Calculations on cubic magnesium peroxide with MACE-MPA-0 (machine-learned potential) yield a volume of 10 Å3/atom.
Calculations on La3Ga2 (I4/mmm) (+3% biaxial strain in the (001) plane, other dimensions held) with HSEsol (remark: without LO-TO splitting) yield a highest optical phonon frequency at Γ of 114 cm^-1.
Calculations on Ca2BaAs2 (P-3m1, trigonal) (on the lattice of BaCa2P2) with ωB97X yield a calculated Eg (direct) of 6.453 eV.
Calculations on AgMgCl3 (R-3, rhombohedral) (+1.5% biaxial strain in the (0001) plane) with r²SCAN+D3(BJ)-ATM yield a wavenumber of the lowest-lying optical phonon at the Brillouin zone centre (negative if imaginary) of 34.78 cm^-1, a direction-averaged optical dielectric constant of 3.278, a long-wavelength index of refraction (isotropic average) of 1.811 and a ne − no of -0.026.
Calculations on Nb4B2SnSb (P-6m2) (on the lattice of Nb4B2SnAs) with HSE06 yield a calculated energy band gap of 0.0 eV.
With SevenNet-0+D3(BJ) (machine-learned potential), we obtain for AuRb2Br (R-3m, rhombohedral) (remark: doubtful: it relaxed to a cell whose proportions differ from the given one's by over 8%) a wavenumber of the lowest-lying optical phonon at the Brillouin zone centre (negative if imaginary) of 48.02 cm^-1.
Calculations on TaPd (P4/nmm) (-1.6% uniaxial strain along [100]) with r²SCAN yield a volume of 16 Å3/atom.
With PBEsol, we obtain for Cd2YbSb2 (P-3m1, trigonal) a wavenumber of the lowest-lying optical phonon at the Brillouin zone centre (negative if imaginary) of 50.01 cm^-1.